gaseous SiH3(NEt2), name: (diethylamino)silane
functional: ωB97X-D3(BJ)
largest H–Si–N bond angle: 115 deg